With r2SCAN meta-GGA, we obtain for the fcc Cu(111) / 7 atomic planes of Ta-terminated WC-type TaN(0001) / fcc Cu(111) junction (films in order from the bottom, supercell of 4/3/4 surface cells, strained ≤ 0.4% to match, close-packed rows of each film at 30° then 30° to those of the film below, lower and upper leads as twin variants) (remark: this method missed its lab check; an idealized interface; it has moments that may be an artifact) a work of adhesion Wad of the interface between TaN and the top Cu layer of 3.85 J/m².
Calculations on the bcc-Ta(110)/fcc-Cu(111) heterostructure (lowest-energy of 3 small configurations, bottom to top, 10:14 surface-cell matching, strain up to 1.6%, close-packed rows rotated 9° between crystals, ~25% of atoms randomly swapped between the two interface planes) with r2SCAN meta-GGA (remark: this method missed its lab check; the mixing is imposed, and needn't be stable) yield an adhesion work Wa of Cu on underlying Ta, inclusive of the demixing energy of 2.99 J/m².
Calculations on the C54 TiSi2(001) / one sheet of graphene / bcc Mo(110) junction (listed from the bottom up, matched at 7:28:21 surface cells, strained by up to 2.9%, each crystal's close-packed rows turned from the last one's by 7° then 4°, with a the shortest axis and c the longest, taking the sheet's zigzag rows) with vdW-DF-cx (remark: the same calculation in r2SCAN missed its lab check; an idealized interface) yield a work of adhesion (between the lower TiSi2 and the graphene) of 0.70 J/m² and a work of adhesion (between the graphene and the upper Mo) of 1.33 J/m².
Calculations on the bcc Mo(110) / B20 PdAl(001) junction (listed from the bottom up, matched at 20:6 surface cells, strained by up to 0.9%, each crystal's close-packed rows turned from the last one's by 5°) with r2SCAN meta-GGA (remark: this method missed its lab check; an idealized interface) yield a Wa for PdAl over Mo of 2.90 J/m².
Calculations on 4 atomic planes of cubic (rock-salt) HfN(001) sandwiched between two fcc Rh(111) electrodes (films in order from the bottom, supercell of 5/3/5 surface cells, strained ≤ 1.9% to match, close-packed rows of each film at 14° then 14° to those of the film below, lower and upper leads as twin variants) with DFT (PBEsol) (remark: the same calculation in r2SCAN missed its lab check; an idealized interface) yield a work of adhesion Wad of the interface between HfN and the top Rh layer of 2.88 J/m².
With r2SCAN meta-GGA, we obtain for 4 atomic planes of cubic (rock-salt) TiN(001) sandwiched between two fcc Al(111) electrodes (bottom layer first, surface-cell ratio 12:10:12, strain ≤ 3.7%, close-packed directions parallel, both leads aligned) (remark: this method missed its lab check; an idealized interface) a work of adhesion Wad of the interface between TiN and the top Al layer of 0.92 J/m².
With RPBE, we obtain for the W-terminated WC-type WC(0001) / fcc Ir(111) junction (listed from the bottom up, matched at 12:13 surface cells, strained by up to 1.5%, each crystal's close-packed rows turned from the last one's by 16°) (remark: the same calculation in r2SCAN missed its lab check; an idealized interface) a work of adhesion Wad of the WC (lower)/Ir (upper) interface of 5.08 J/m².
With DFT (PBEsol), we obtain for the interface between N-terminated rocksalt TaN(111) and fcc Rh(111) (sequence from the lowest layer up, 3:4 near-coincidence of surface cells, strains within 0.1%, 30° rotation between one crystal's close-packed rows and the next's) (remark: the same calculation in r2SCAN missed its lab check; an idealized interface; a lower structure may exist) a work of adhesion Wad of the TaN (lower)/Rh (upper) interface of 1.69 J/m².
With DFT (PBEsol), we obtain for the L12 Al3Sc(111) / 3 atomic planes of Ta-terminated rock-salt TaN(111) / L12 Al3Sc(111) junction (layers given from bottom to top, coincidence supercell of 4:13:4 surface cells, strain ≤ 2.1%, close-packed directions rotated by 14° then 14° from one crystal to the next, both leads in the same orientation) (remark: the same calculation in r2SCAN missed its lab check; an idealized interface) an adhesion work between TaN and the top Al₃Sc of 3.65 J/m².
Calculations on the rock-salt ZrN(001) / hcp Ru(0001) junction (listed from the bottom up, matched at 3:5 surface cells, strained by up to 1.1%, each crystal's close-packed rows turned from the last one's by 14°) with r2SCAN meta-GGA (remark: this method missed its lab check; an idealized interface) yield a work of adhesion Wad of the ZrN (lower)/Ru (upper) interface of 2.49 J/m².
Calculations on the C11b MoSi2(110) / 3 atomic planes of N-terminated rock-salt TiN(111) / C11b MoSi2(110) junction (listed from the bottom up, matched at 3:7:3 surface cells, strained by up to 0.8%, each crystal's close-packed rows turned from the last one's by 19° then 19°) with r2SCAN meta-GGA (remark: this method missed its lab check; an idealized interface) yield an adhesion work between TiN and the top MoSi₂ of 2.96 J/m².
Calculations on the bcc Mo(110) / fcc Rh(111) junction (listed from the bottom up, matched at 5:6 surface cells, strained by up to 2.2%, each crystal's close-packed rows turned from the last one's by 19°) with r2SCAN meta-GGA (remark: this method missed its lab check; an idealized interface; it has moments that may be an artifact) yield a Wad (Rh on Mo) of 4.82 J/m².
With DFT (PBEsol), we obtain for the MnP-type PtSi(010) / 4 atomic planes of hcp Ru(0001) / MnP-type PtSi(010) junction (stack listed bottom to top, 3:16:3 surface unit cells, maximum strain 3.1%, twist between close-packed rows of successive crystals 8° then 8°) (remark: the same calculation in r2SCAN missed its lab check; an idealized interface; a lower structure may exist) an adhesion energy Wad between the Ru film and the top PtSi of 3.72 J/m².
Calculations on the coincidence interface of NiAl(110) with bcc Ta(110) (matched at 2:3 surface cells, rotated by 0°, Ta strained by 0.1% and 0.1%) with r2SCAN meta-GGA (remark: this method missed its lab check; an idealized interface) yield an interfacial work of adhesion of 3.85 J/m² and a separation energy of the interface, with interfacial atoms staying on their original sides of 3.84 J/m².
With DFT (PBEsol), we obtain for the fcc Cu(111) / D022 Al3Nb(112) junction (sequence from the lowest layer up, 15:3 near-coincidence of surface cells, strains within 2.1%, 11° rotation between one crystal's close-packed rows and the next's) (remark: the same calculation in r2SCAN missed its lab check; an idealized interface) a Wa for Al₃Nb over Cu of 3.02 J/m².
Calculations on the bcc Mo(110) / C2/m CuAl(010) junction (listed from the bottom up, matched at 19:2 surface cells, strained by up to 0.6%, each crystal's close-packed rows turned from the last one's by 2°) with r2SCAN meta-GGA (remark: this method missed its lab check; an idealized interface) yield a Wa for CuAl over Mo of 3.58 J/m².
With rev-vdW-DF2, we obtain for the fcc Cu(111) / one sheet of 2H-TaS2 / fcc Cu(111) junction (listed from the bottom up, matched at 12:7:12 surface cells, strained by up to 0.4%, each crystal's close-packed rows turned from the last one's by 11° then 11°, the two leads aligned, taking the sheet's zigzag rows) (remark: the same calculation in r2SCAN missed its lab check; an idealized interface) a work of adhesion (between the 2H-TaS2 and the upper Cu) of 1.23 J/m².
Calculations on the hcp-Ru(0001)/rocksalt-TiC(001) (4 atomic layers)/hcp-Ru(0001) junction (stack listed bottom to top, 15:10:15 surface unit cells, maximum strain 1.8%, twist between close-packed rows of successive crystals 4° then 4°) with DFT (PBEsol) (remark: the same calculation in r2SCAN missed its lab check; an idealized interface) yield a work of adhesion Wad of the interface between TiC and the top Ru layer of 3.65 J/m².
Calculations on the Si-terminated fluorite CoSi2(111) / one sheet of graphene / Si-terminated fluorite CoSi2(111) junction (listed from the bottom up, matched at 3:7:3 surface cells, each crystal's close-packed rows turned from the last one's by 11° then 11°, the two leads aligned, taking the sheet's zigzag rows) with vdW-DF-cx (remark: the same calculation in r2SCAN missed its lab check; an idealized interface) yield a work of adhesion (between the graphene and the upper CoSi2) of 0.39 J/m².
Calculations on the Mo/TiN/Mo trilayer of bcc Mo(110) and N-terminated rock-salt TiN(111), 3 atomic planes thick (listed bottom to top, 10:9:10 surface-cell match, strain ≤ 0.9%, close-packed rows parallel) with r2SCAN meta-GGA (remark: this method missed its lab check; an idealized interface) yield a work of adhesion Wad of the interface between TiN and the top Mo layer of 4.57 J/m².
With RPBE, we obtain for the hcp Ti(0001) / hcp Ru(0001) junction (listed from the bottom up, matched at 13:16 surface cells, strained by up to 1.1%, each crystal's close-packed rows turned from the last one's by 14°) (remark: the same calculation in r2SCAN missed its lab check; an idealized interface) a Wad (Ru on Ti) of 4.35 J/m².
Calculations on the hcp Ru(0001) / Nb-terminated A15 Nb3Al(001) junction (sequence from the lowest layer up, 17:4 near-coincidence of surface cells, strains within 1.6%, 7° rotation between one crystal's close-packed rows and the next's) with RPBE (remark: the same calculation in r2SCAN missed its lab check; an idealized interface) yield a Wa for Nb₃Al over Ru of 4.59 J/m².
Calculations on the bcc Mo(110) / MnP-type PdSi(010) junction (sequence from the lowest layer up, 15:3 near-coincidence of surface cells, strains within 2.6%, 2° rotation between one crystal's close-packed rows and the next's) with RPBE (remark: the same calculation in r2SCAN missed its lab check; an idealized interface) yield a Wa for PdSi over Mo of 2.92 J/m².
With r2SCAN meta-GGA, we obtain for the coincidence interface of Ir(111) with N-terminated WC-type TaN(0001) (commensurate 16:13 interface supercell, rotated 13.9°, TaN strained 2.7%/2.7%) (remark: this method missed its lab check; an idealized interface; its electronic or magnetic state is unsure; the parted face is only metastable) an interfacial work of adhesion of 2.29 J/m².